Relaxed structures from a DFT study of these cases:
- a Si dangling bond (backed by two Si and one O) with As in place of the Si near the interface of HfO2 on Si(001)
- a Si dangling bond (backed by two Si and one O) near the interface of HfO2 on Si(001)

They can include metastable forms and reference structures, such as a clean host or a free molecule. Learned potentials proposed many of the starting structures, and made any amorphous part.

A periodic cell (AsH3Hf39O90Si103, charge -2), relaxed in r2SCAN:
236
Lattice="10.8885 0 0 0 10.8885 0 -0.3885 -0.5417 31.6355" pbc="T T T"
O 1.447 9.444 0.15
O 6.613 9.692 0.099
O 1.257 4.224 0.285
Si 7.705 8.459 0.418
Si 0.216 10.508 0.392
Si 2.432 3.103 0.573
Si 0.017 5.245 0.634
Si 5.537 10.861 0.57
Si 5.909 5.004 0.712
Si 2.501 8.312 0.699
Si 7.553 3.233 0.786
Si 1.263 1.363 1.701
Si 9.415 9.519 1.736
Si 4.048 4.143 1.922
Si 1.211 6.822 1.94
Si 6.75 6.848 1.895
Si 4.022 9.604 1.905
Si 6.681 1.439 1.992
Si 9.381 4.105 1.978
Si 8.138 0.039 3.19
Si 2.614 0.087 3.2
Si 10.796 2.672 3.188
Si 5.356 8.197 3.246
Si 10.723 8.207 3.231
Si 5.293 2.751 3.346
Si 2.658 5.508 3.257
Si 8.112 5.555 3.322
Si 9.452 1.377 4.609
Si 1.272 4.092 4.553
Si 6.699 4.159 4.623
Si 3.978 6.874 4.632
Si 1.235 9.593 4.555
Si 6.743 9.579 4.565
Si 3.938 1.391 4.661
Si 9.452 6.878 4.684
Si 8.081 2.773 5.944
Si 2.596 8.238 5.949
Si 5.361 0.032 5.952
Si 10.791 0.035 5.978
Si 2.598 2.775 5.991
Si -0.06 5.47 5.957
Si 5.335 5.507 5.992
Si 8.064 8.242 5.988
Si 1.243 1.411 7.34
Si 6.714 1.418 7.316
Si 9.441 4.133 7.315
Si 1.271 6.851 7.336
Si 6.702 6.878 7.335
Si 3.979 9.574 7.313
Si 3.973 4.138 7.351
Si 9.424 9.585 7.358
Si 2.624 0.054 8.67
Si 8.061 0.068 8.707
Si -0.104 2.779 8.697
Si 5.355 2.773 8.693
Si 2.623 5.502 8.722
Si 8.082 5.513 8.664
Si -0.106 8.207 8.7
Si 5.324 8.217 8.692
Si 3.972 1.407 10.04
Si 6.725 4.169 10.029
Si 1.27 9.582 10.039
Si 6.666 9.597 10.048
Si 9.428 1.435 10.065
Si 1.255 4.127 10.079
Si 3.997 6.854 10.085
Si 9.419 6.855 10.071
Si -0.066 0.078 11.4
Si 5.294 0.051 11.425
Si 2.644 2.765 11.428
Si 8.076 2.828 11.399
Si -0.111 5.485 11.438
Si 5.371 5.488 11.438
Si 2.624 8.231 11.413
Si 8.013 8.222 11.395
Si 6.635 1.506 12.689
Si 9.39 9.623 12.678
Si 1.3 1.413 12.816
Si 4.034 4.093 12.803
Si 9.423 4.145 12.836
Si 1.296 6.841 12.76
Si 6.687 6.874 12.824
Si 3.942 9.573 12.834
Si 8.03 0.185 13.948
Si -0.155 8.221 13.985
Si 2.703 5.476 14.13
Si 2.627 0.061 14.25
Si -0.051 2.782 14.174
Si 5.37 2.753 14.247
Si 8.017 5.479 14.196
Si 5.285 8.205 14.204
Si 6.687 9.75 15.29
Si 9.266 1.554 15.396
Si 9.503 6.825 15.419
Si 1.157 9.508 15.439
Si 1.347 4.15 15.533
Si 4.065 1.336 15.693
Si 6.777 4.08 15.65
Si 3.979 6.792 15.659
Si 8.117 8.383 16.424
Si 10.321 -0.19 16.525
Si 0.373 5.929 16.726
Si 2.017 7.685 16.66
Si 2.929 3.005 16.919
As 8.301 2.952 16.976
Si 5.459 -0.119 17.066
Si 5.207 5.209 17.087
O 9.209 9.527 17.166
O 6.986 7.656 17.306
O 4.049 4.072 17.57
O 4.641 9.532 17.847
O 10.611 0.443 18.016
H 2.166 8.098 18.07
O 6.246 0.572 18.274
O 2.362 2.388 18.341
O 0.077 5.511 18.262
O 5.761 5.763 18.538
Hf 5.939 7.958 19.01
Hf 9.239 10.174 19.25
O 7.716 8.932 19.371
Hf 0.984 1.346 19.454
O 1.599 10.217 19.517
O 3.847 7.754 19.617
Hf 3.573 9.855 19.682
O 8.22 0.878 19.835
O 10.576 2.792 19.794
O 8.539 6.103 19.805
O 5.873 2.97 19.909
Hf 10.073 4.796 19.879
O 4.126 0.965 19.984
Hf 3.859 3.109 20.161
O 10.113 8.668 20.242
Hf 6.215 0.871 20.338
Hf 6.786 4.922 20.384
O 2.422 4.503 20.497
O 5.445 9.652 20.51
O 8.447 3.728 20.595
O 10.502 0.318 20.803
O 6.491 7.112 20.756
O 4.772 4.994 21.024
O 2.028 1.937 21.084
Hf 3.278 6.525 21.135
Hf 8.385 7.797 21.136
Hf 9.146 1.962 21.333
O 0.256 5.179 21.508
Hf 0.779 9.493 21.46
O 1.453 7.546 21.578
O 2.84 9.985 21.645
O 7.624 9.755 21.833
O 7.209 1.837 21.973
O 4.037 2.806 22.214
Hf 1.583 3.722 22.266
O 4.363 7.609 22.312
O 6.848 4.915 22.439
O 9.071 6.257 22.396
O 5.216 0.355 22.583
Hf 3.228 0.82 22.642
O 10.607 2.751 22.573
Hf 5.679 9.043 22.633
O 10.074 8.606 22.768
O 3.001 5.323 22.937
Hf 0.093 6.662 22.963
Hf 5.001 4.427 23.185
O 7.368 7.9 23.28
O 0.872 10.449 23.331
O 9.08 0.746 23.369
O 1.988 2.122 23.644
Hf 8.571 9.681 23.672
Hf 6.747 1.402 23.879
O 0.805 4.948 24.03
Hf 7.761 5.956 23.974
Hf 0.151 1.386 24.056
O 6.121 3.199 24.297
O 1.58 7.613 24.338
O 3.216 -0.328 24.418
O 6.625 10.293 24.397
O 5.637 5.918 24.493
O 4.924 8.524 24.691
O 9.873 6.587 24.816
Hf 2.58 5.871 24.913
O 3.63 4.098 25.093
O 8.499 4.36 25.148
Hf 1.58 9.502 25.172
O 5.03 1.327 25.463
O 0.181 2.773 25.513
O 7.905 1.422 25.703
Hf 10.439 4.714 25.727
O 8.82 9.532 25.666
Hf 4.768 10.241 25.747
O 0.686 0.333 25.801
O 7.569 6.935 25.863
Hf 5.591 7.208 26.053
Hf 4.255 2.859 26.456
O 1.348 5.512 26.499
O 3.589 6.725 26.478
Hf 9.34 7.692 26.532
Hf 7.676 3.214 26.706
O 0.288 8.628 26.711
O 3.047 9.371 26.672
O 5.82 4.103 26.854
O 6.173 9.175 26.991
Hf 7.928 -0.157 27.215
Hf 0.378 1.754 27.333
O 9.654 3.288 27.307
O 2.382 2.622 27.369
O 9.843 5.909 27.476
O 9.746 0.398 27.842
O 4.394 0.338 27.864
O 7.04 1.685 27.96
Hf 2.18 6.534 28.056
O 5.973 6.721 28.121
O 8.822 8.798 28.196
O 1.362 0.131 28.52
Hf 3.034 9.832 28.592
O 7.738 4.313 28.676
O 3.55 5.236 28.722
Hf -0.157 9.637 28.657
O 4.64 2.916 28.758
Hf 5.76 4.84 28.826
O 1.612 8.351 28.929
Hf 9.926 4.532 28.982
O 6.922 -0.452 29.105
O 0.391 2.889 29.093
Hf 6.396 8.478 29.128
Hf 5.571 1.123 29.221
Hf 2.366 3.557 29.175
O 1.068 5.275 29.157
O 4.46 8.699 29.396
O 7.498 7.438 30.519
O 10.202 10.175 30.512
O 2.719 2.386 30.745
O 5.419 4.845 30.779
O 4.717 0.268 30.873
O 9.743 5.07 30.902
H 7.411 2.304 30.972
H 2.764 7.08 31.186

A periodic cell (AsH3Hf39O90Si103, charge -1, net moment 1 μB), relaxed in r2SCAN:
236
Lattice="10.8885 0 0 0 10.8885 0 -0.3885 -0.5417 31.6355" pbc="T T T"
O 6.596 9.668 0.068
O 1.425 9.425 0.152
O 1.245 4.208 0.287
Si 7.698 8.443 0.413
Si 0.206 10.501 0.398
Si 5.514 10.834 0.545
Si 2.426 3.095 0.569
Si 0.008 5.231 0.638
Si 5.898 4.993 0.71
Si 2.481 8.292 0.694
Si 7.535 3.217 0.775
Si 1.258 1.35 1.7
Si 9.401 9.508 1.733
Si 4.037 4.132 1.921
Si 1.198 6.804 1.944
Si 6.741 6.834 1.894
Si 4.008 9.582 1.896
Si 6.659 1.417 1.969
Si 9.366 4.085 1.969
Si 8.117 0.024 3.179
Si 2.604 0.068 3.195
Si 10.781 2.655 3.182
Si 5.342 8.179 3.241
Si 10.707 8.192 3.227
Si 5.281 2.73 3.335
Si 2.646 5.492 3.257
Si 8.101 5.534 3.318
Si 1.257 4.075 4.548
Si 1.222 9.575 4.549
Si 9.433 1.359 4.601
Si 6.686 4.136 4.616
Si 3.966 6.857 4.629
Si 6.728 9.562 4.559
Si 3.926 1.373 4.654
Si 9.44 6.859 4.679
Si 5.346 0.012 5.946
Si 8.064 2.751 5.943
Si 2.582 8.22 5.944
Si 10.774 0.016 5.968
Si 2.584 2.756 5.982
Si -0.073 5.452 5.952
Si 5.322 5.485 5.983
Si 8.05 8.223 5.979
Si 1.227 1.392 7.328
Si 6.695 1.393 7.316
Si 3.958 4.118 7.342
Si 9.428 4.113 7.307
Si 1.257 6.832 7.332
Si 6.688 6.858 7.325
Si 3.965 9.555 7.308
Si 9.41 9.564 7.349
Si 2.606 0.035 8.659
Si 8.046 0.04 8.703
Si 5.333 2.752 8.689
Si 10.771 2.759 8.687
Si 2.612 5.481 8.716
Si 8.067 5.493 8.653
Si 5.311 8.195 8.682
Si 10.768 8.189 8.693
Si 3.946 1.385 10.038
Si 6.708 4.151 10.016
Si 1.258 9.563 10.03
Si 6.653 9.564 10.048
Si 9.416 1.413 10.053
Si 1.242 4.106 10.071
Si 3.984 6.835 10.077
Si 9.404 6.831 10.061
Si 5.274 0.024 11.412
Si -0.084 0.055 11.39
Si 2.617 2.743 11.432
Si 8.061 2.808 11.379
Si -0.117 5.472 11.426
Si 5.355 5.465 11.43
Si 2.613 8.214 11.404
Si 7.999 8.183 11.398
Si 6.617 1.488 12.661
Si 9.383 9.588 12.665
Si 1.272 1.382 12.823
Si 4.009 4.081 12.795
Si 9.41 4.125 12.81
Si 1.286 6.828 12.751
Si 6.664 6.839 12.836
Si 3.931 9.552 12.83
Si 7.991 0.139 13.904
Si -0.156 8.207 13.986
Si 2.69 5.471 14.125
Si 2.616 0.039 14.249
Si 5.339 2.718 14.217
Si -0.064 2.789 14.165
Si 8.036 5.461 14.192
Si 5.272 8.188 14.209
Si 9.275 1.457 15.337
Si 6.681 9.727 15.291
Si 9.502 6.821 15.425
Si 1.163 9.48 15.447
Si 1.343 4.146 15.532
Si 6.709 4.081 15.614
Si 4.044 1.325 15.684
Si 3.965 6.781 15.66
Si 8.118 8.375 16.438
Si 10.344 -0.224 16.546
Si 0.364 5.912 16.738
Si 2.012 7.664 16.681
As 8.264 2.885 16.944
Si 2.917 2.998 16.916
Si 5.471 -0.095 17.05
Si 5.183 5.22 17.098
O 9.222 9.511 17.175
O 6.983 7.647 17.309
O 4.04 4.068 17.552
O 4.674 9.574 17.859
O 10.608 0.454 18.014
H 2.163 8.075 18.091
O 6.301 0.664 18.19
O 0.024 5.455 18.25
O 2.341 2.39 18.327
O 5.751 5.766 18.537
Hf 5.944 7.976 19.022
Hf 9.25 10.179 19.27
O 7.723 8.949 19.362
Hf 0.989 1.365 19.47
O 1.605 10.234 19.518
O 3.861 7.781 19.616
Hf 3.584 9.887 19.694
O 8.232 0.907 19.81
O 10.573 2.809 19.792
O 8.54 6.111 19.807
O 4.158 0.991 19.927
O 5.892 2.995 19.898
Hf 10.078 4.816 19.935
Hf 3.873 3.125 20.189
Hf 6.234 0.898 20.322
O 10.12 8.675 20.264
Hf 6.795 4.939 20.403
O 2.435 4.516 20.499
O 5.471 9.688 20.5
O 8.457 3.74 20.616
O 10.502 0.329 20.805
O 6.498 7.125 20.753
O 4.784 5.009 21.038
O 2.047 1.944 21.088
Hf 3.297 6.552 21.151
Hf 8.388 7.812 21.153
Hf 9.157 1.965 21.348
O 0.292 5.209 21.531
Hf 0.799 9.513 21.473
O 1.477 7.573 21.587
O 2.865 10.01 21.643
O 7.654 9.772 21.825
O 7.211 1.831 21.963
O 4.046 2.819 22.226
Hf 1.605 3.746 22.285
O 4.383 7.644 22.313
O 6.865 4.937 22.448
O 9.095 6.281 22.394
O 5.212 0.372 22.587
O -0.266 2.772 22.566
Hf 5.695 9.08 22.647
Hf 3.221 0.828 22.684
O 10.112 8.641 22.8
O 3.017 5.351 22.945
Hf 0.117 6.692 22.985
Hf 5.016 4.451 23.203
O 0.922 -0.387 23.317
O 7.389 7.921 23.27
O 9.096 0.769 23.365
O 1.999 2.161 23.663
Hf 8.588 9.703 23.684
Hf 6.751 1.417 23.887
O 0.823 4.969 24.044
Hf 7.782 5.976 23.986
Hf 0.162 1.414 24.065
O 6.137 3.216 24.295
O 1.598 7.637 24.348
O 3.227 -0.307 24.443
O 6.641 10.305 24.384
O 5.659 5.941 24.499
O 4.938 8.55 24.699
O 9.886 6.605 24.822
Hf 2.596 5.891 24.932
O 3.652 4.121 25.099
O 8.513 4.378 25.154
Hf 1.59 9.52 25.197
O 5.045 1.342 25.465
O 0.194 2.794 25.521
O 7.91 1.433 25.704
Hf 10.453 4.734 25.74
O 8.833 9.553 25.672
O 0.683 0.348 25.799
Hf 4.777 10.258 25.773
O 7.586 6.964 25.859
Hf 5.608 7.23 26.063
Hf 4.268 2.873 26.466
O 1.363 5.539 26.513
O 3.606 6.75 26.487
Hf 9.353 7.712 26.545
Hf 7.691 3.225 26.715
O 0.3 8.646 26.717
O 3.052 9.397 26.691
O 5.836 4.113 26.858
O 6.188 9.192 26.998
Hf 7.942 -0.144 27.233
Hf 0.389 1.771 27.344
O 9.667 3.305 27.313
O 2.395 2.639 27.372
O 9.852 5.927 27.482
O 4.414 0.35 27.868
O 9.758 0.418 27.851
O 7.052 1.694 27.967
Hf 2.201 6.557 28.075
O 5.999 6.732 28.12
O 8.833 8.819 28.202
O 1.373 0.152 28.526
Hf 3.051 9.854 28.621
O 7.751 4.321 28.68
O 3.567 5.248 28.723
Hf -0.142 9.657 28.671
O 4.653 2.927 28.759
Hf 5.776 4.853 28.831
O 1.621 8.377 28.942
Hf 9.939 4.549 28.99
O 6.927 -0.442 29.119
O 0.404 2.909 29.097
Hf 6.404 8.485 29.144
Hf 5.583 1.137 29.233
Hf 2.379 3.573 29.18
O 1.083 5.295 29.166
O 4.458 8.673 29.378
O 7.507 7.422 30.517
O 10.201 10.19 30.519
O 2.725 2.393 30.745
O 4.678 0.229 30.842
O 5.416 4.846 30.78
O 9.741 5.073 30.908
H 7.388 2.293 30.956
H 2.742 7.061 31.179

A periodic cell (AsH3Hf39O90Si103, charge -1, net moment 1 μB), relaxed in r2SCAN:
236
Lattice="10.8885 0 0 0 10.8885 0 -0.3885 -0.5417 31.6355" pbc="T T T"
O 1.335 9.349 0.16
O 1.195 4.15 0.275
Si 7.638 8.383 0.388
Si 0.164 10.478 0.404
Si 5.362 10.714 0.435
Si 2.407 3.074 0.55
Si 7.446 3.178 0.744
Si 5.831 4.974 0.726
Si 10.87 5.189 0.656
Si 2.395 8.22 0.699
Si 1.236 1.313 1.686
Si 9.328 9.478 1.7
Si 6.536 1.336 1.854
Si 9.306 4.027 1.934
Si 3.977 4.106 1.935
Si 6.696 6.795 1.902
Si 3.93 9.504 1.889
Si 1.14 6.747 1.978
Si 8.015 -0.02 3.122
Si 2.551 0.017 3.188
Si 10.727 2.603 3.157
Si 5.284 8.125 3.24
Si 10.628 8.152 3.212
Si 5.218 2.659 3.295
Si 2.588 5.442 3.283
Si 8.052 5.472 3.305
Si 1.193 4.015 4.545
Si 1.157 9.523 4.535
Si 6.668 9.516 4.542
Si 3.874 1.317 4.643
Si 9.356 1.303 4.557
Si 6.63 4.063 4.589
Si 3.913 6.805 4.638
Si 9.383 6.805 4.669
Si 5.292 -0.042 5.934
Si 10.699 -0.037 5.94
Si 8.007 2.688 5.923
Si 10.76 5.4 5.942
Si 2.52 8.168 5.936
Si 2.526 2.695 5.97
Si 5.271 5.417 5.968
Si 7.989 8.169 5.961
Si 1.162 1.33 7.308
Si 6.641 1.329 7.307
Si 3.903 4.055 7.331
Si 9.371 4.052 7.285
Si 1.205 6.773 7.326
Si 6.635 6.796 7.308
Si 3.912 9.501 7.292
Si 9.352 9.504 7.335
Si 2.55 -0.024 8.632
Si 8.018 5.432 8.628
Si 7.99 -0.026 8.691
Si 5.275 2.687 8.673
Si 10.711 2.701 8.663
Si 2.559 5.42 8.702
Si 5.256 8.134 8.658
Si 10.712 8.129 8.678
Si 3.88 1.322 10.024
Si 9.362 1.352 10.031
Si 6.66 4.087 9.987
Si 9.357 6.758 10.044
Si 1.213 9.502 10.006
Si 6.6 9.49 10.038
Si 1.179 4.047 10.051
Si 3.937 6.778 10.057
Si -0.131 -0.006 11.346
Si 5.218 -0.038 11.381
Si 2.54 2.677 11.409
Si 8.016 2.754 11.351
Si 5.309 5.397 11.387
Si 10.727 5.413 11.414
Si 2.562 8.15 11.377
Si 7.948 8.093 11.376
Si 6.57 1.429 12.618
Si 9.356 9.504 12.603
Si 3.947 4.027 12.735
Si 1.251 6.764 12.743
Si 1.187 1.321 12.812
Si 9.37 4.062 12.8
Si 6.625 6.727 12.822
Si 3.882 9.487 12.801
Si 7.971 0.055 13.793
Si 10.692 8.148 13.948
Si 5.269 2.677 14.127
Si 2.659 5.407 14.092
Si 5.222 8.087 14.146
Si 2.545 -0.028 14.198
Si -0.135 2.731 14.182
Si 8.004 5.365 14.209
Si 6.679 9.612 15.152
Si 9.195 1.334 15.3
Si 9.477 6.771 15.406
Si 1.111 9.424 15.422
Si 1.32 4.098 15.522
Si 3.972 1.299 15.579
Si 6.606 3.981 15.591
Si 3.937 6.71 15.637
Si 8.118 8.352 16.409
Si 10.315 -0.274 16.534
Si 1.992 7.622 16.642
Si 0.347 5.878 16.706
Si 5.578 0.003 16.762
Si 2.922 2.967 16.89
As 7.85 2.428 17.009
Si 5.168 5.184 17.093
O 9.18 9.491 17.195
O 6.996 7.652 17.321
O 6.633 1.087 17.437
O 4.046 4.013 17.593
O 10.593 0.433 18.006
H 2.18 8.061 18.044
O 5.003 9.88 17.959
O -0.017 5.423 18.22
O 2.364 2.34 18.303
O 5.761 5.747 18.522
Hf 5.977 8.005 19.005
Hf 9.225 10.234 19.285
Hf 0.989 1.396 19.442
O 7.71 8.992 19.402
O 1.671 10.297 19.535
O 3.911 7.887 19.573
Hf 3.677 9.998 19.686
O 10.573 2.842 19.78
O 8.579 6.16 19.845
O 8.092 0.901 19.886
O 4.311 1.066 19.929
O 5.96 3.013 20.031
Hf 10.114 4.862 19.952
Hf 3.921 3.174 20.162
O 10.107 8.752 20.296
Hf 6.823 4.966 20.418
O 2.47 4.567 20.474
O 8.496 3.782 20.636
O 5.482 9.741 20.619
Hf 6.241 0.917 20.747
O 6.512 7.137 20.73
O 10.487 0.382 20.775
O 4.807 5.069 21.031
O 2.073 1.974 21.061
Hf 3.336 6.624 21.124
Hf 8.375 7.855 21.159
Hf 9.208 2.019 21.364
O 0.338 5.28 21.539
Hf 0.854 9.588 21.466
O 1.515 7.651 21.571
O 2.946 10.076 21.627
O 7.619 9.899 21.886
O 7.31 1.95 22.168
O 4.029 2.898 22.218
Hf 1.663 3.812 22.271
O 4.417 7.674 22.323
O 9.135 6.36 22.416
O 6.894 4.961 22.477
O 5.245 0.493 22.632
O -0.227 2.83 22.556
Hf 3.201 0.883 22.72
Hf 5.695 9.125 22.736
O 10.182 8.744 22.848
O 3.033 5.441 22.926
Hf 0.159 6.771 22.991
Hf 5.015 4.534 23.2
O 7.406 7.968 23.243
O 1.066 -0.245 23.262
O 9.213 0.777 23.401
O 2.039 2.262 23.676
Hf 8.617 9.76 23.709
Hf 7.829 6.016 24.007
Hf 0.207 1.486 24.081
Hf 6.788 1.497 24.076
O 0.863 5.049 24.057
O 1.641 7.736 24.341
O 5.992 3.255 24.375
O 6.663 10.365 24.426
O 3.308 -0.242 24.478
O 5.721 5.996 24.509
O 9.936 6.664 24.837
O 4.965 8.595 24.75
Hf 2.62 5.996 24.942
O 3.663 4.241 25.089
O 8.545 4.427 25.209
Hf 1.663 9.589 25.251
O 0.249 2.867 25.537
O 5.13 1.352 25.589
O 8.855 9.622 25.702
O 0.732 0.41 25.793
O 7.989 1.519 25.764
Hf 10.515 4.812 25.764
O 7.651 7.048 25.839
Hf 4.791 10.285 25.881
Hf 5.674 7.263 26.091
Hf 4.375 2.999 26.411
O 1.412 5.664 26.544
O 3.661 6.834 26.489
Hf 9.411 7.78 26.565
O 0.349 8.72 26.721
Hf 7.797 3.292 26.843
O 3.06 9.499 26.776
O 5.937 4.187 26.894
O 6.231 9.207 27.047
Hf 8.009 -0.129 27.309
O 2.506 2.699 27.349
Hf 0.479 1.832 27.358
O 9.774 3.388 27.355
O 9.895 6 27.51
O 4.5 0.333 27.938
O 9.822 0.5 27.862
O 7.102 1.706 28.023
Hf 2.334 6.669 28.115
O 6.117 6.737 28.112
O 8.901 8.903 28.215
O 1.437 0.226 28.549
O 7.828 4.332 28.74
O 3.676 5.291 28.682
Hf -0.067 9.726 28.69
O 4.734 2.955 28.771
Hf 3.128 9.936 28.795
Hf 5.857 4.892 28.883
Hf 10.087 4.631 29.021
O 1.645 8.466 28.99
O 0.527 2.979 29.094
O 6.94 -0.441 29.189
Hf 2.502 3.624 29.165
O 1.2 5.372 29.182
O 4.383 8.451 29.243
Hf 6.367 8.482 29.181
Hf 5.639 1.17 29.283
O 7.488 7.361 30.494
O 10.218 10.24 30.518
O 4.437 -0.024 30.652
O 2.776 2.432 30.746
O 5.371 4.865 30.801
H 7.26 2.297 30.896
O 9.776 5.117 30.917
H 2.661 6.999 31.179
O 6.088 9.021 31.581

A periodic cell (AsH3Hf39O90Si103), relaxed in r2SCAN:
236
Lattice="10.8885 0 0 0 10.8885 0 -0.3885 -0.5417 31.6355" pbc="T T T"
O 1.334 9.347 0.156
O 1.195 4.145 0.272
Si 7.642 8.382 0.379
Si 0.164 10.477 0.396
Si 5.365 10.712 0.424
Si 2.41 3.071 0.537
Si 10.872 5.187 0.646
Si 7.451 3.176 0.73
Si 5.834 4.97 0.716
Si 2.397 8.217 0.682
Si 1.239 1.311 1.673
Si 9.33 9.475 1.69
Si 6.541 1.336 1.839
Si 9.307 4.024 1.921
Si 3.979 4.104 1.922
Si 6.699 6.793 1.89
Si 3.933 9.5 1.873
Si 1.144 6.745 1.963
Si 8.017 -0.021 3.107
Si 10.73 2.6 3.142
Si 2.554 0.013 3.171
Si 5.286 8.123 3.224
Si 10.632 8.15 3.197
Si 5.222 2.657 3.279
Si 2.59 5.44 3.267
Si 8.054 5.469 3.291
Si 9.358 1.301 4.539
Si 1.195 4.014 4.527
Si 1.16 9.521 4.517
Si 6.669 9.514 4.524
Si 3.878 1.314 4.623
Si 6.631 4.061 4.571
Si 3.915 6.803 4.62
Si 9.386 6.802 4.651
Si 5.294 -0.044 5.917
Si 10.702 -0.039 5.921
Si 2.529 2.693 5.95
Si 8.007 2.686 5.906
Si 5.272 5.414 5.95
Si 10.762 5.397 5.926
Si 2.522 8.167 5.919
Si 7.991 8.167 5.942
Si 1.164 1.33 7.286
Si 6.642 1.328 7.289
Si 3.904 4.053 7.312
Si 9.371 4.051 7.267
Si 1.206 6.772 7.306
Si 6.636 6.794 7.287
Si 3.913 9.5 7.273
Si 9.354 9.502 7.314
Si 2.55 -0.024 8.617
Si 10.714 2.7 8.646
Si 8.016 5.429 8.613
Si 5.257 8.133 8.642
Si 7.992 -0.029 8.676
Si 5.276 2.685 8.659
Si 2.56 5.418 8.687
Si 10.713 8.128 8.663
Si 3.881 1.321 10.009
Si 9.365 1.351 10.014
Si 1.181 4.044 10.036
Si 6.66 4.084 9.975
Si 3.937 6.776 10.039
Si 9.354 6.757 10.026
Si 1.214 9.502 9.989
Si 6.602 9.486 10.021
Si -0.128 -0.006 11.341
Si 8.019 2.751 11.343
Si 5.221 -0.041 11.374
Si 2.54 2.676 11.403
Si 5.308 5.397 11.381
Si 10.723 5.41 11.405
Si 7.946 8.089 11.369
Si 2.564 8.151 11.367
Si 6.576 1.425 12.613
Si 9.356 9.502 12.594
Si 3.939 4.033 12.73
Si 1.242 6.771 12.726
Si 1.189 1.321 12.807
Si 9.366 4.059 12.794
Si 6.623 6.727 12.817
Si 3.882 9.484 12.792
Si 7.973 0.052 13.809
Si 10.69 8.149 13.961
Si 5.273 2.68 14.129
Si 2.647 5.414 14.097
Si 5.221 8.088 14.149
Si 2.548 -0.03 14.2
Si -0.137 2.729 14.184
Si 8.002 5.363 14.213
Si 6.683 9.601 15.162
Si 9.201 1.334 15.31
Si 9.473 6.765 15.416
Si 1.119 9.422 15.432
Si 1.314 4.093 15.522
Si 3.973 1.3 15.575
Si 6.612 3.978 15.599
Si 3.932 6.715 15.64
Si 8.115 8.344 16.435
Si 10.318 -0.277 16.556
Si 0.344 5.869 16.723
Si 1.991 7.62 16.664
Si 5.572 -0.001 16.769
Si 2.916 2.96 16.893
As 7.848 2.42 17.03
Si 5.163 5.184 17.103
O 9.182 9.486 17.199
O 6.979 7.649 17.325
O 6.634 1.083 17.431
O 4.038 4.013 17.572
O 10.585 0.434 18.017
O 4.992 9.881 17.954
H 2.171 8.052 18.068
O -0.013 5.417 18.231
O 2.35 2.324 18.289
O 5.749 5.745 18.528
Hf 5.973 8.004 19.031
Hf 9.226 10.235 19.306
O 7.715 8.987 19.4
Hf 0.992 1.399 19.463
O 1.669 10.295 19.535
O 3.908 7.886 19.574
Hf 3.674 10 19.698
O 10.572 2.841 19.783
O 8.577 6.152 19.842
O 8.093 0.905 19.888
O 4.32 1.063 19.928
O 5.971 3.012 20.03
Hf 10.112 4.859 19.972
Hf 3.936 3.171 20.2
O 10.112 8.746 20.3
Hf 6.829 4.958 20.437
O 2.478 4.56 20.481
O 5.488 9.729 20.613
O 8.502 3.779 20.659
O 6.516 7.131 20.741
O 10.488 0.379 20.784
Hf 6.245 0.904 20.757
O 4.814 5.062 21.046
O 2.083 1.972 21.069
Hf 3.336 6.619 21.134
Hf 8.383 7.852 21.168
Hf 9.208 2.013 21.382
O 0.348 5.281 21.545
Hf 0.857 9.583 21.475
O 1.52 7.648 21.575
O 2.948 10.072 21.63
O 7.628 9.898 21.879
O 7.306 1.944 22.177
O 4.045 2.886 22.236
Hf 1.665 3.813 22.285
O 4.42 7.674 22.325
O 9.141 6.355 22.413
O 6.9 4.952 22.489
O 5.245 0.474 22.634
O -0.222 2.831 22.559
Hf 3.201 0.872 22.738
Hf 5.701 9.119 22.745
O 10.187 8.742 22.849
O 3.038 5.44 22.931
Hf 0.163 6.771 22.999
Hf 5.02 4.534 23.218
O 7.417 7.969 23.243
O 1.074 -0.242 23.262
O 9.221 0.778 23.395
O 2.043 2.262 23.682
Hf 8.623 9.763 23.713
Hf 7.838 6.016 24.013
Hf 0.211 1.485 24.088
Hf 6.788 1.495 24.088
O 0.868 5.047 24.06
O 1.642 7.736 24.343
O 5.995 3.256 24.396
O 6.676 10.362 24.425
O 3.307 -0.247 24.487
O 5.729 5.999 24.511
O 4.972 8.597 24.75
O 9.939 6.664 24.837
Hf 2.623 5.998 24.949
O 3.669 4.245 25.09
O 8.551 4.426 25.21
Hf 1.663 9.585 25.262
O 0.255 2.867 25.541
O 5.131 1.345 25.586
O 8.868 9.624 25.703
O 0.732 0.407 25.796
O 7.998 1.52 25.762
Hf 10.52 4.811 25.767
O 7.656 7.051 25.839
Hf 4.791 10.282 25.889
Hf 5.679 7.263 26.094
Hf 4.385 2.999 26.408
O 1.416 5.666 26.546
O 3.666 6.839 26.489
Hf 9.414 7.779 26.569
O 0.355 8.715 26.73
Hf 7.803 3.295 26.843
O 3.062 9.496 26.783
O 5.943 4.192 26.894
O 6.237 9.207 27.047
Hf 8.016 -0.128 27.309
O 2.513 2.701 27.345
Hf 0.485 1.833 27.361
O 9.779 3.388 27.357
O 9.898 5.999 27.509
O 4.502 0.333 27.937
O 9.826 0.502 27.864
O 7.103 1.707 28.016
Hf 2.339 6.674 28.118
O 6.124 6.739 28.11
O 8.902 8.904 28.215
O 1.441 0.227 28.551
O 7.831 4.332 28.74
O 3.681 5.296 28.68
Hf -0.063 9.727 28.688
O 4.739 2.958 28.767
Hf 3.132 9.938 28.803
Hf 5.863 4.896 28.878
Hf 10.094 4.632 29.019
O 1.65 8.469 28.999
O 0.536 2.982 29.093
O 6.944 -0.437 29.19
Hf 2.511 3.628 29.157
O 1.205 5.375 29.183
O 4.391 8.454 29.244
Hf 6.374 8.486 29.175
Hf 5.643 1.172 29.277
O 7.494 7.359 30.488
O 10.214 10.242 30.515
O 4.436 -0.025 30.648
O 2.784 2.431 30.739
O 5.369 4.866 30.797
H 7.274 2.295 30.886
O 9.774 5.12 30.915
H 2.661 6.996 31.163
O 6.094 9.021 31.579
